DFT results

ruthenium monosilicide (RuSi) (Pm-3m, #221), C at a vacancy trap on the Ru sublattice by RPBE on rescaled r²SCAN geometries (remark: not checked against measurements) -> log10 of the vacancy concentration per host atom required to trap 50% of the C at 100 °C -13.3, log10 of the vacancy concentration per host atom required to trap 50% of the C at 400 °C -7.8, log10 of the vacancy concentration per host atom required to trap 50% of the C at 800 °C -5.3
tantalum nitride (TaN) (P-6m2, #187), C at a vacancy trap on the Ta sublattice by r2SCAN (remark: not checked against measurements) -> log10 of the vacancy concentration per host atom required to trap 50% of the C at 100 °C -39.8, log10 of the vacancy concentration per host atom required to trap 50% of the C at 400 °C -22.0, log10 of the vacancy concentration per host atom required to trap 50% of the C at 800 °C -13.8
palladium (Pd) (Fm-3m, #225), C bound to a monovacancy by r2SCAN (remark: not checked against measurements; run without spin, though r2SCAN would give the crystal moments; a site further from the vacancy may bind it more) -> log10 of the vacancy concentration per host atom required to trap 50% of the C at 100 °C -1.3, log10 of the vacancy concentration per host atom required to trap 50% of the C at 400 °C -1.0, log10 of the vacancy concentration per host atom required to trap 50% of the C at 800 °C -0.9
Ni2Al3 (P-3m1), C trapped at a vacancy of Al, the lowest of the inequivalent Al sites by RPBE on rescaled r²SCAN geometries (remark: not checked against measurements) -> log10 of the vacancy concentration per host atom required to trap 50% of the C at 100 °C -17.6, log10 of the vacancy concentration per host atom required to trap 50% of the C at 400 °C -10.2, log10 of the vacancy concentration per host atom required to trap 50% of the C at 800 °C -6.9